DFT results

an O vacancy with added Cl near the interface of monoclinic HfO2(001) on amorphous SiO2, 0.2 Å into the monoclinic HfO2 from interface 1
functional: r2SCAN
remark: one site in one model; shallow levels aren't counted; the defect moves or rebonds away from this site; includes a wider rearrangement of the stack; its depth differs with its charge
stable charge state with the Fermi level at the VBM of monoclinic HfO₂: 1 e
stable charge state for a Fermi level at the conduction band bottom of monoclinic HfO₂: -1 e